DFT results

Compound & System & Functional & Remark & Arrhenius activation energy of molecular desorption at 250 °C [eV] & log10 k$_{des}$ (k$_{des}$ in s⁻¹) for desorption of the intact molecule at 150 °C & log10 k$_{des}$ (k$_{des}$ in s⁻¹) for desorption of the intact molecule at 250 °C & log10 k$_{des}$ (k$_{des}$ in s⁻¹) for desorption of the intact molecule at 350 °C & log10 k$_{des}$ (k$_{des}$ in s⁻¹) for desorption of the intact molecule at 450 °C \\
\hline
HfO$_2$ (amorphous, bare surface) & MoF6 adsorbed, 1.19 nm² supercell & transition-state theory on HSE06-D3(BJ)//r²SCAN+rVV10 & not checked against measurements; a lower, reacted state exists; includes a rearrangement of the surface; one patch of a glass that a learned potential made & 2.89 & -16.8 & -10.2 & -5.7 & -2.5 \\